Computed values

At the r²SCAN level, Na$_3$Ca$_3$InP$_4$ (P6$_3$mc) shows a root-mean-square displacement of Na along one axis at 298 K of 0.167 Å, a root-mean-square displacement of Ca along one axis at 298 K of 0.126 Å, a root-mean-square displacement of In along one axis at 298 K of 0.099 Å and a root-mean-square displacement of P along one axis at 298 K of 0.117 Å.